Simulation summary

CuO (P42/mmc), Ge substituting for O, 1 in 16 by MGGAC → DOS near E_F (about ±0.4 eV) 0.506 states/eV per atom
Pt2Ge (platinum germanide) (P31m, trigonal), zinc at the germanium position (Zn_Ge) (site 1 of 2), 1 in 18 by GAM → DOS near E_F (about ±0.4 eV) 0.270 states/eV per atom
intermetallic CrFeIr2 (Pmm2, orthorhombic), tungsten at the chromium position (W_Cr), 1 in 8 by rev-vdW-DF2 (remark: doubtful) → DOS near E_F (about ±0.4 eV) 1.029 states/eV per atom, spin polarization around the Fermi energy -5.26 %, cell spin magnetic moment 7.103 μ_B, maximum local spin moment 2.072 μ_B
V2MoO6 (vanadium molybdenum oxide) (P42/mnm, tetragonal) by WC → DOS near E_F (about ±0.4 eV) 0.592 states/eV per atom
Sr2NiGe2 (strontium nickel germanide) (C2/m, monoclinic), neutral strontium vacancy (V_Sr) (8-fold site), 30-atom cell by HSE06 → DOS near E_F (about ±0.4 eV) 0.493 states/eV per atom
Cr23C6 (chromium carbide) (Fm-3m, cubic), zirconium at the chromium position (Zr_Cr) (12-fold site), 1 in 23 by LDA → DOS near E_F (about ±0.4 eV) 0.900 states/eV per atom
V2NAs (P63/mmc, hexagonal), tin at the vanadium position (Sn_V), 1 in 16 by LDA → DOS near E_F (about ±0.4 eV) 0.795 states/eV per atom
intermetallic BaPt3Cu2 (P6/mmm, hexagonal), neutral copper vacancy (V_Cu), 36-atom cell by r²SCAN → DOS near E_F (about ±0.4 eV) 0.519 states/eV per atom